* B-doped a-Ti0.50Si0.50/Si contact (sample 23, dopant on Si site 1 in plane 2, with 4 Si neighbors): a tunnelling model on HSE06 + spin-orbit coupling common logarithm of the specific contact resistance ρ_c in Ω·cm² -8.90